formula	symmetry	case	theory	minimum optical phonon frequency ω_min at the Γ point (imaginary modes negative) [cm^-1]
Cd2BaP2	P-3m1	+3% (11-20) biaxial strain, out-of-plane dimension fixed	PET-OMAD-S (machine-learned potential)	61.43